Simulation summary

| formula | system | functional | remark | result |
|---|---|---|---|---|
| amorphous HfO2 with 6.7 OH per 100 Å² of surface | reaction O-H* + HfCl4 → O-HfCl3* + HCl at a full inhibitor layer of benzotriazole (bound by benzotriazole + OH* → C6H4N3* + H2O; 4.2 per nm²), less one molecule per cell,, at a gas pressure of 10 Pa, in a 1.19 nm² simulation cell | transition-state theory on optB88-vdW//r2SCAN+rVV10 | not checked against measurements; an unconfirmed saddle; one patch of a glass that a learned potential made; with estimated vibrations | Arrhenius activation energy Ea with the adsorbed state as initial state, T = 250 °C 1.07 eV; log10 of the forward rate constant from the adsorbed state (s⁻¹) at 250 °C 2.8; log10 γ (γ = reaction probability per collision) at 250 °C -5.1 |
| bare Cu(111) slab | reaction [C8H17O3P]H* + RuO4 → [C8H17O3P]RuO3(OH)* at a full inhibitor layer of octylphosphonic acid (bound by OctPO3H2 → PC8H18O3* + ½ H2; 5.4 per nm²), less one molecule per cell,, at a gas pressure of 10 Pa, in a 1.48 nm² simulation cell | transition-state theory on optB88-vdW//r2SCAN+rVV10 | not checked against measurements; from a constrained structure, not a true saddle; the rate leaves out the wait in a deeper state, so may be far too fast; the reference layer relaxed to a lower form; the top may be a constrained point on the way into the layer; with estimated vibrations | Arrhenius activation energy Ea with the adsorbed state as initial state, T = 250 °C 0.47 eV; log10 of the forward rate constant from the adsorbed state (s⁻¹) at 250 °C 7.5; log10 kr (reverse reaction, kr in s⁻¹) at 250 °C -2.4; log10 γ (γ = reaction probability per collision) at 250 °C -3.5 |
| Si(100)-(2×1), with one Cl on each dimer atom | reaction Cl* + HfCp(NMe2)3 → NMe2* + Hf(C5H5)Cl(NMe2)2 (HfCp(NMe2)3 = (cyclopentadienyl)tris(dimethylamido)hafnium), 1.18 nm² cell | r2SCAN+rVV10 | this method missed its lab check on barriers; a lower path may exist; an electron probably moves on adsorption | transition-state energy relative to the adsorbed state 1.29 eV |
| β-Si3N4(0001) with 6.0 OH and 6.0 NH per nm², carrying the product of O-H* + Ru(cymene)(chd) → O-Ru(cymene)(chd·H)* | reaction Ru(cymene)(chd·H)* + H2 → RuH(cymene)* + chd·H2, 1.50 nm² cell | optB88-vdW//r2SCAN+rVV10 | not checked against measurements; the slab has a lower form | E(adsorbed products) − E(separated reactants) -0.26 eV; overall reaction energy, separated reactants to separated products 0.31 eV; E(separated products) − E(separated reactants), with the surface annealed 0.17 eV; gaseous product desorption energy 0.57 eV |
| Mo(110) + (2×1)-O(3-fold hollow) at θ = 1/2 | reaction Ru(tmm)(CO)3 → Ru(CO)3* + tmm* (Ru(tmm)(CO)3 = tricarbonyl(trimethylenemethane)ruthenium), A = 1.12 nm² per cell | rev-vdW-DF2//r2SCAN+rVV10 | not checked against measurements | ΔE, separated reactants → adsorbed products, annealed surface -0.83 eV |
| bare W(110) | reaction Si(OH)(OtBu)3 → Si(OtBu)3* + OH* (Si(OH)(OtBu)3 = tris(tert-butoxy)(hydroxy)silane) at a full inhibitor layer of aniline (bound by aniline → C6H6N* + ½ H2; 2.7 per nm²), 1.48 nm² cell | r2SCAN+rVV10 | not checked against measurements | E(adsorbed products) − E(separated reactants) -0.58 eV |
| amorphous WO3 with 4.1 OH per nm² (a model of tungsten's native oxide), carrying the product of Ru(PhEt)(Et-chd) → Ru(PhEt)* + Et-chd | H2 adsorbed, at a gas pressure of 10 Pa, in a 1.46 nm² simulation cell | transition-state theory on HSE06-D3(BJ)//r2SCAN+rVV10 | not checked against measurements; one patch of a glass that a learned potential made; the precursor's own reaction is doubtful | log₁₀ of the equilibrium fractional surface coverage of the undissociated molecule at 250 °C, reactions excluded -7.7 |
| amorphous SiO2 with 4.1 × 10¹⁴ F atoms/cm² | reaction F* + MoOCl4 → MoOFCl4* (bound by one of its O in the place of that F), A = 1.45 nm² per cell | HSE06-D3(BJ)//r2SCAN+rVV10 | r2SCAN+rVV10 missed its lab check on barriers; one patch of a glass that a learned potential made; the slab has a lower form | transition-state energy relative to the adsorbed state 1.69 eV; transition-state energy relative to the separated reactants 0.81 eV |
| amorphous Al2O3 with 7.2 OH per 100 Å² of surface | reaction Si2H6 → SiH2(SiH3)* + H* (with one of the surface's OH pulled off it and onto the Si, so that the unit has no bond to the surface), at a gas pressure of 10 Pa, in a 1.11 nm² simulation cell | transition-state theory on ωB97M-V//r2SCAN+rVV10 | r2SCAN+rVV10 missed its lab check on sticking probabilities; a lower path may exist; a product has no bond to the surface, and might desorb; includes a surface proton's move; one patch of a glass that a learned potential made; the product can fall back, so it assumes a further step that takes 1 s; the saddle may be that of another motion; the slab has a lower form; with estimated vibrations | log10 of the site-normalised net rate (s⁻¹) at 150 °C, parallel reactions not considered -10.2; log10 of the site-normalised net rate (s⁻¹) at 250 °C, parallel reactions not considered -10.2; log10 of the site-normalised net rate (s⁻¹) at 350 °C, parallel reactions not considered -10.7; log10 of the site-normalised net rate (s⁻¹) at 450 °C, parallel reactions not considered -11.1 |
| Si0.5Ge0.5(100)-(2×1), with one Cl on each dimer atom | Si3H8 adsorbed, 1.22 nm² cell, gas at 10 Pa | transition-state theory on optB88-vdW//r2SCAN+rVV10 | not checked against measurements; one random arrangement of the alloy | log₁₀ of the equilibrium fractional surface coverage of the undissociated molecule at 250 °C, reactions excluded -8.4 |
| bare (001)-oriented C54 TiSi2 compared to amorphous SiO2 having 4.1 OH sites per square nanometer | initial uptake of (2,4-dimethylpentadienyl)(ethylcyclopentadienyl)ruthenium with no inhibitor, under 10 Pa of precursor | transition-state theory on rev-vdW-DF2//r2SCAN+rVV10 (no better than guessing on published processes) | this method missed its lab check on sticking probabilities; first steps on ideal surfaces, not a film's selectivity; one patch of a glass that a learned potential made; the slab has a lower form; this approach missed its lab check on selectivity; uptake on SiO2 is rough; uptake on TiSi2(001) may be too high | log₁₀ of the uptake-rate ratio of TiSi2(001) to SiO2 at 250 °C 8.1; log₁₀ of the uptake-rate ratio of TiSi2(001) to SiO2 at 350 °C 6.6 |
| bare Pt(111) slab | reaction Hf(NMe2)4 → C8H23HfN4* + H* (by C-H scission; Hf(NMe2)4 = tetrakis(dimethylamido)hafnium) at a full inhibitor layer of acetic acid (bound by AcOH → C2H3O2* + ½ H2; 7.2 per nm²), less one molecule per cell,, at a gas pressure of 10 Pa, in a 1.67 nm² simulation cell | transition-state theory on r2SCAN+rVV10 | not checked against measurements; a product has no bond to the surface, and might desorb; assumes that the H is carried off; from a constrained structure, not a true saddle; with estimated vibrations | log10 of the site-normalised net rate (s⁻¹) at 150 °C, parallel reactions not considered -7.6; log10 of the site-normalised net rate (s⁻¹) at 250 °C, parallel reactions not considered -7.3; log10 of the site-normalised net rate (s⁻¹) at 350 °C, parallel reactions not considered -7.1 |
| TiN(111) covered by a full O layer sitting where the next N layer would be, one-third H-terminated, with the O-MoF5* formed by O-H* + MoF6 → O-MoF5* + HF | reaction MoF5* + H2 → MoHF4* + HF, A = 0.93 nm² per cell | r2SCAN+rVV10 | - | dTS(H–F) of the bond formed in the reaction 1.15 angstrom; dTS(Mo–H) of the bond formed in the reaction 1.83 angstrom; H-H separation in the transition state, bond broken in the reaction 1.00 angstrom; dTS(Mo–F) of the bond cleaved in the reaction 2.14 angstrom; minimum possible magnitude of the transition state's imaginary frequency 635 cm^-1; zero-point energy correction to the transition-state energy relative to the separated reactants 0.13 eV |
| bare Ru(0001) slab | tricarbonyl(trimethylenemethane)ruthenium adsorbed on a full inhibitor layer of (tert-butyl)(dimethylamino)dimethylsilane (bound by SiMe2(tBu)(NMe2) → SiC8H20N* + ½ H2; 1.9 per nm²), A = 1.57 nm² per cell | r2SCAN+rVV10 | not checked against measurements; it binds more strongly between the inhibitors | ΔE_ads for the molecularly adsorbed state (negative = stable) -0.63 eV |
| GaN(0001), with OH on three in four of the top Ga atoms and H2O on the rest | Mo(CO)6 adsorbed, 1.05 nm² cell, gas at 10 Pa | transition-state theory on r2SCAN+rVV10 | not checked against measurements; the polar slab has an unscreened field; the slab has a lower form | log₁₀ of the equilibrium fractional surface coverage of the undissociated molecule at 250 °C, reactions excluded -9.3 |
| hydroxylated rutile SnO2 (110) slab with 4.7 terminal OH/nm² and 4.7 bridging OH/nm² | bis(cyclopentadienyl)ruthenium adsorbed, A = 1.29 nm² per cell | r2SCAN+rVV10 | an electron probably moves on adsorption; sensitive to the slab's thickness | d(H_ads–Sn_surf), shortest 3.24 angstrom; adsorbate net charge from Bader analysis 0.09 e |